At the WC level, MgAuF3 (space group Pm-3m) shows a computed band-gap energy of 0.00 eV.
According to GGA-PBE, TaWN2 (space group Pmm2) (+2% biaxial strain in the (010) plane) (remark: without LO-TO splitting) has a highest phonon wavenumber at q = 0 (without LO–TO splitting) of 556 1/cm.
According to PBEsol+U, Pb2SnTiO6 (space group P4mm) has a conduction-band effective mass of 0.45 m_0.
At the SCAN level, CsPbI2Br perovskite (space group P4/mmm) (remark: doubtful: it includes the strain energy of another functional's geometry) shows an energy difference ΔE with respect to the Pmmm phase of -17.25 meV/atom.